First-principles data

compound & space group & system & theory & γ$_{surf}$ [J/m²] \\
\hline
SrRh$_2$Ga$_2$ intermetallic & #70 & (1 0 1) slab & r2SCAN meta-GGA & 1.16 \\
orthorhombic ZnGeN$_2$(0 1 0) & #33 & - & r2SCAN meta-GGA & 1.87 \\
GdIr intermetallic & #63 & (1 1 1) slab & r2SCAN meta-GGA & 1.23 \\
Y4PtIn & F-43m & (331) surface & r2SCAN meta-GGA & 1.18 \\
Sc$_2$Ni$_2$Zn intermetallic & #71 & (0 0 1) slab, nonmagnetic calculation & r2SCAN meta-GGA & 1.55 \\
cadmium zinc sulfide Cd$_3$ZnS$_4$ & #215 & (1 0 0) slab & r2SCAN+rVV10 & 0.78 \\
silver mercury aluminum telluride AgHg$_2$AlTe$_4$ & #121 & (1 1 0) slab & r2SCAN meta-GGA & 0.24 \\
chalcopyrite CuBSe$_2$(1 1 0) & #122 & - & r2SCAN meta-GGA & 0.28 \\
NiZn$_4$ intermetallic & #87 & (2 1 1) slab, nonmagnetic calculation & r2SCAN meta-GGA & 1.28 \\
barium bismuth phosphide Ba$_6$BiP$_3$ & #31 & (2 1 1) slab & r2SCAN+rVV10 & 0.56 \\
rhombohedral MoB$_2$(01$\bar{1}$5) & - & - & r2SCAN+rVV10 & 3.25 \\
technetium iron germanide TcFe$_6$Ge & #65 & (1 1 0) slab & r2SCAN meta-GGA & 2.07 \\